First-principles data

[harmonic transition-state theory on optB88-vdW//rev-vdW-DF2] the reaction Ir(cyclo[C(CH2)CHCHCHCH])* → Ir* + cyclo[C(CH2)CHCHCHCH]* on Ir(100) (remark: the same calculation in rev-vdW-DF2 missed its lab check on barriers): log10 of the reverse rate constant in s⁻¹ at 300 °C, per site at unit coverages = 0.3